Within transition-state theory on ωB97M-V//r²SCAN+rVV10, the reaction O-V(NMe2)3* + H2O → O-V(NMe2)2(OH)* + HNMe2 (co-reactant's ligand exchange; following O-H* + V(NMe2)4 → O-V(NMe2)3* + HNMe2; the grafted V is bonded to one O of the surface) on alpha-cristobalite SiO2 (101) surface, single silanol coverage 4.9 /nm² (1.63 nm² simulation cell) (remark: r2SCAN+rVV10 missed its lab check on barriers; the reference surface isn't in its lowest form; the reference surface relaxed to a lower form) is found to have a log10 of the reaction rate per free site in s⁻¹ from the gas at 1 Torr and 100 °C of 3.0, a log10 of the reaction rate per free site in s⁻¹ from the gas at 1 Torr and 200 °C of 2.5, a log10 of the reaction rate per free site in s⁻¹ from the gas at 1 Torr and 300 °C of 2.3, a log10 of the reaction rate per free site in s⁻¹ from the gas at 1 Torr and 400 °C of 2.1, a log k (base 10, s⁻¹) referenced to the adsorbed state, T = 100 °C of 8.0 and a log k (base 10, s⁻¹) referenced to the adsorbed state, T = 200 °C of 8.8.